Task: estimate the PBEsol result for a (11-20) slab of hexagonal Ag2PdSn (P-6m2, no. 187) (4.5 Å film) (remark: doubtful).
Answer: density of states within about 0.2 eV of the Fermi level 0.540 states/eV per atom

Task: estimate the HSE06 result for a (100) slab of NiAs-type IrSn (10.0 Å film).
Answer: density of states within about 0.2 eV of the Fermi level 0.338 states/eV per atom

Q: What does BLYP give for a (110) slab of cubic ordered Mg0.5Zn0.5Ag (Fm-3m, no. 225) (11.3 Å film)?
A: The density of states within about 0.2 eV of the Fermi level is 0.387 states/eV per atom.

Task: estimate the HSE06 result for a (110) film of Mn2FeGa (about 8 Å thick, with Sn for the outermost Ga).
Answer: density of states within about 0.2 eV of the Fermi level 0.289 states/eV per atom, spin polarisation near the Fermi level 12.19 % and largest spin moment on one atom 3.800 μB

Task: estimate the HSE06 result for a (110) slab of tetragonal Sc4AgZn (P4/mmm, no. 123) (6.9 Å film).
Answer: density of states within about 0.2 eV of the Fermi level 0.785 states/eV per atom

Q: What does vdW-DF3-opt2 give for a (010) slab of monoclinic ordered Si1.5Ge0.5C (Cm, no. 8) (9.3 Å film)?
A: The density of states within about 0.2 eV of the Fermi level is 0.240 states/eV per atom.

Task: estimate the HSE06 result for the (001) surface of CaMgAuAl (C2/m) (22.7 Å film) (remark: doubtful).
Answer: density of states within about 0.2 eV of the Fermi level 0.357 states/eV per atom

Task: estimate the HSE06 result for the (11-20) surface of TaSnSe2 (P63/mmc) (6.8 Å film).
Answer: density of states within about 0.2 eV of the Fermi level 0.192 states/eV per atom